First-principles data

FeNiAs₂ [Pmma] by r2SCAN meta-GGA => volume 14.4 Å³ per atom
CaY₂ZrTe₆ [C2/m] by r2SCAN+rVV10 => calculated bandgap 0.94 eV
Li3NdOTeSe [P4/nmm] by r2SCAN+rVV10 (remark: 4f moments left out) => total magnetic moment per atom 0.00 Bohr magnetons per atom
Zr₂CuBi₃ [P-4m2] by r2SCAN meta-GGA => shear modulus μ 41 GPa, Young's modulus 105 GPa
Co2NiSn3 [Cmmm] by r2SCAN meta-GGA => volume 17.0 Å³ per atom
Zr₃O₃N₂ [Cmcm] by r2SCANh => formation energy per atom -2.93 eV/atom
NaMg₂₃ON₇F₂₄ [P4mm] by r2SCAN+rVV10 => density ρ 3.23 g/cm3, energy above the lowest-energy combination of other phases 27 meV per atom, E_coh per atom 4.69 eV/atom
MnPtSi [Pnma] by r2SCAN meta-GGA => volume 14.5 Å³ per atom
HfTi₂Ta₂C₄As [P6₃/mmc] by DFT (PBEsol) => total magnetic moment per atom 0.00 Bohr magnetons per atom
La₁₂OCl₃₄ [Pm] by r2SCAN meta-GGA => energy above the lowest-energy combination of other phases 28 meV per atom
Li₂HgSiSe₄ [P2₁] by the study of doping limits (r2SCAN+rVV10, against HSE06's band edges) => p-type doping limit above the VBM 0.86 eV, n-type doping limit below the CBM 1.11 eV, min(n-type doping limit below CBM, p-type doping limit above VBM) 0.86 eV
BaPd [P63/mmc] by r2SCAN meta-GGA => formation energy per atom -0.52 eV/atom
Pt₃Ga₃Ge₄ (211) [Im-3m] by r2SCAN meta-GGA => E_vac − E_F 4.41 eV
Pr₃SbSe₃ [R3c] by HSE06 hybrid DFT (remark: 4f levels left out) => calculated bandgap 0.90 eV
Y₂NH₃ [I-42d] by r2SCAN meta-GGA => density ρ 4.20 g/cm3, energy above the lowest-energy combination of other phases 59 meV per atom, E_coh per atom 4.41 eV/atom
Zr2(CN2)N2 [P63/mmc] by r2SCAN meta-GGA => density ρ 4.73 g/cm3, energy above the lowest-energy combination of other phases -74 meV per atom, E_coh per atom 6.73 eV/atom